Calculated properties

| Compound | Case | Theory | Remark | Result |
|---|---|---|---|---|
| gaseous WF2Cl3 | name: trichlorodifluorotungsten | G0W0@ωB97X-D3(BJ)//ωB97X-D3(BJ) | not checked against measurements | binding energy of occupied level 7 counted down from the HOMO, degenerate levels counted once 13.4 eV; binding energy of occupied level 8 counted down from the HOMO, degenerate levels counted once 13.9 eV; binding energy of occupied level 9 counted down from the HOMO, degenerate levels counted once 14.6 eV; binding energy of occupied level 10 counted down from the HOMO, degenerate levels counted once 14.8 eV; binding energy of occupied level 11 counted down from the HOMO, degenerate levels counted once 15.0 eV; binding energy of occupied level 12 counted down from the HOMO, degenerate levels counted once 16.5 eV |
| gaseous SeMe | name: methylselenium | G0W0@ωB97X-D3(BJ)//ωB97X-D3(BJ) | not checked against measurements | binding energy of occupied level 7 counted down from the HOMO, degenerate levels counted once 15.3 eV; binding energy of occupied level 8 counted down from the HOMO, degenerate levels counted once 19.7 eV; binding energy of occupied level 9 counted down from the HOMO, degenerate levels counted once 20.6 eV; binding energy of occupied level 10 counted down from the HOMO, degenerate levels counted once 24.0 eV; binding energy of occupied level 11 counted down from the HOMO, degenerate levels counted once 24.3 eV |